Computed values

Q: What does hybrid DFT (HSE06) give for the Bi_{Ti} defect in anatase (TiO₂) (charge 0, spin 1/2, about D2d symmetry, nucleus: Ti with 6 O at 1.88 to 1.99 Å, 6.19 Å from the atom with the most spin, mean of 4 alike) (remark: this charge is never the stable one)?
A: The d-projected spin magnetization within the atom's PAW sphere is 0.001 electrons.